Q: What does PBEsol give for Ca$_{2}$GaSbO$_{6}$ (C2/m)?
A: The energy of formation is -2.31 eV per atom.

Task: estimate the rMS-RPBEl result for ordered Hg$_{0.4}$Zn$_{0.6}$S$_{0.8}$Se$_{0.2}$ (Imm2) (remark: doubtful: it includes the strain energy of another functional's geometry).
Answer: energy of formation -0.41 eV per atom

Task: estimate the PBEsol result for ZrTi$_{5}$O$_{3}$ (P31m).
Answer: energy of formation -1.86 eV per atom

Q: What does LAK give for GaVO$_{4}$ (gallium orthovanadate) (F-43m)?
A: The energy of formation is -2.37 eV per atom.

Task: estimate the r²SCAN+SOC result for TaTiMoP$_{3}$ (R3).
Answer: energy of formation -0.99 eV per atom

Task: estimate the vdW-DF-cx result for Sn$_{2}$Ta$_{3}$SbO$_{12}$ (P1) (remark: doubtful: it includes the strain energy of another functional's geometry).
Answer: energy of formation -2.43 eV per atom

Task: estimate the r2SCAN result for NaLaScNbO$_{6}$ (R3).
Answer: energy of formation -3.26 eV per atom

Q: What does r2SCAN give for CaCu2As2 (I4/mmm)?
A: The energy of formation is -0.56 eV per atom.

Q: What does PBEsol give for Ge3Si11 (I-4m2)?
A: The energy of formation is 0.01 eV per atom.

Q: What does HSE06 give for SrAg3Ga (I4mm) (remark: doubtful: it includes the strain energy of another functional's geometry)?
A: The energy of formation is -0.21 eV per atom.

Task: estimate the PBEsol result for ScZr4TiSi4 (P4/m).
Answer: energy of formation -0.91 eV per atom

Q: What does PBEsol give for Mg4Mn4SiGe3 (I4mm)?
A: The energy of formation is -0.22 eV per atom.